First-principles data

[r2SCAN] interstitial O2 molecule in 1:1:2 amorphous In-Ga-Zn oxide (ratio In:Ga:Zn), charge -2, as a peroxide ion, with O bonded to Ga at 1.92 Å, In at 2.39 Å, and O bonded to Zn at 2.00 Å, Zn at 2.05 Å, In at 2.40 Å (remark: a learned potential made the glass): O–O bond length = 1.467 Å, largest harmonic vibrational wavenumber with only the defect atoms free to move = 902 cm⁻¹, Bader charge averaged over those O atoms = -0.71 e